{"formula": "Zr4NbFe5", "sg": "P4/mmm", "xc": "r2SCAN", "bulk modulus [GPa]": 141}
{"formula": "Ta6WRh", "sg": "I4/mmm, tetragonal", "xc": "r2SCAN", "bulk modulus [GPa]": 230}
{"formula": "NiVAsO6", "sg": "P-31c, trigonal", "xc": "r²SCAN+U", "bulk modulus [GPa]": 166}
{"formula": "CoZnSb", "sg": "F-43m, cubic", "xc": "r2SCAN", "bulk modulus [GPa]": 121}